m-Hf0.5Zr0.5O2 (011) slab in vacuum (P21/c, 8 cation layers), 38 Å² surface cell with 1 × (3 O replaced with 2 N) on top and the same number on the bottom, alternating planes of Hf and Zr by r2SCAN+rVV10 (remark: not checked against measurements) => tensile surface stress along the 5.11 Å in-plane lattice vector (compression negative) -1.96 N/m, surface stress ⊥ 5.11 Å cell edge (+ tensile, − compressive) 2.94 N/m, magnitude of the surface shear stress along the 5.11 Å cell edge 1.44 N/m